Calculated properties

We ran HSEsol on a neutral missing titanium atom (VTi) (site 1 of 2) in rhombohedral BST50 [R3m, #160] (periodic cell with 30 atoms) and found that its calculated largest energy gap near the Fermi level is 0.769 eV, its calculated HOMO-LUMO energy gap ΔEHL is 0.000 eV, its net magnetic moment of the simulation cell (spin only) is 4 μB and its largest atomic spin magnetic moment is 0.609 μB. When Ba0.5Sr0.5TiO3 (alloy, Pm-3m) is measured, the optical gap is 3.05 eV (film, spin-coated at 5500 rpm on Si, annealed at 850 C, Tauc plot from reflectance).

When a sheet of In2GaSe3 is calculated with PET-OMAD-S (machine-learned potential), the E_f is -0.48 eV atom⁻¹.

We ran revPBE on the (100) surface of Fe4Ni [C2/m] (17.2 Å film) and found that its density of electronic states g(E) within roughly 0.2 eV on either side of the Fermi level is 0.936 states/eV per atom, its spin polarization around the Fermi energy is -48.35 % and its largest atomic spin magnetic moment is 2.935 μB.

When a neutral carbon interstitial (C_i) in tetragonal Zr2Al [I4/mcm, #140] (24-atom supercell, Al-rich conditions) is calculated with PET-OMat-S (machine-learned potential), the formation energy is -0.31 eV.

When rhombohedral Zr2PtNiSn2 [R3m, #160] is calculated with PBE, the compression modulus is 128 GPa.

When cubic BaTaO3 [Pm-3m, #221] is calculated with MACE-MPA-0 (machine-learned potential), the highest Gamma-point phonon wavenumber of the calculated cell is 629.2 cm-1.

When the (100) surface of SnGeO4 [I-4m2] (3.9 Å film) is calculated with PBE, the electron affinity (EA) is 5.45 eV.

When a substitutional arsenic impurity at the sulfur site (AsS) (site 7 of 7) in monoclinic Sn4S7Se [Pm, #6] (on 1 of 14 sublattice sites) is calculated with MACE-MPA-0+D3(BJ) (machine-learned potential), the ΔE_sub is 1.69 eV.